DFT results

| Compound | Symmetry | System | Functional | Long-wavelength refractive index (IPA) | Δn(ω→0) in the IPA | experiment |
|---|---|---|---|---|---|---|
| perovskite YVO₃ | Pnma, orthorhombic | gap: own, wavelength: 1280, thickness: 30 | r2SCAN with independent particles and r2SCAN's gap, at long wavelengths | 2.94 | 0.567 | - |
| In₂Te₅ | C2/m, monoclinic | gap: own, wavelength: 589, thickness: 500 | r2SCAN+rVV10 with independent particles and r2SCAN+rVV10's gap, at long wavelengths | 3.736 | 0.954 | - |
| GaGeO₃ | P-31m, trigonal | gap: HSE06, wavelength: 220, thickness: 500 | r2SCAN with independent particles and HSE06's gap, at long wavelengths | 1.87 | 0.045 | - |
| FeAlTiO₅ | Cmc2₁, orthorhombic | gap: HSE06, wavelength: 589, thickness: 500 | r2SCAN+U with independent particles and HSE06's gap, at long wavelengths | 2.07 | 0.089 | - |
| Sn₄GeTe₄Se | R3m, rhombohedral | gap: own, wavelength: 589, thickness: 500 | r2SCAN with independent particles and r2SCANh's gap, at long wavelengths | 5.20 | 0.235 | - |
| rutile SnO₂ | P4₂/mnm, tetragonal | gap: G0W0, wavelength: 193, thickness: 500 | r2SCAN with independent particles and G0W0's gap, at long wavelengths | 1.91 | 0.077 | refractive index 2.006 (rutile), size of the birefringence 0.098 (cassiterite, at 589 nm) |
| SrV₄O₁₀ | P-1, triclinic | gap: own, wavelength: 633, thickness: 200 | r2SCAN+U with independent particles and r2SCAN+U's gap, at long wavelengths | 2.46 | 0.349 | - |
| CuPt-ordered InGaP₂ | - | gap: HSE06, wavelength: 589, thickness: 500 | r2SCAN with independent particles and HSE06's gap, at long wavelengths | 3.016 | 0.015 | - |
| 2H-CuScO₂ | - | gap: HSE06, wavelength: 589, thickness: 500 | r2SCAN with independent particles and HSE06's gap, at long wavelengths | 2.19 | 0.160 | - |
| Sr2Hf3O8 | C2/m | gap: HSE06, wavelength: 589, thickness: 500 | r2SCAN with independent particles and HSE06's gap, at long wavelengths | 1.86 | 0.075 | - |
| Mn2TeO6 | P42/mnm | gap: HSE06, wavelength: 365, thickness: 500 | r2SCAN with independent particles and HSE06's gap, at long wavelengths | 2.68 | 0.118 | - |
| TbCrGeO5 | Pbam | gap: own, wavelength: 589, thickness: 500 | r2SCAN+U with independent particles and r2SCAN+U's gap, at long wavelengths | 2.087 | 0.071 | - |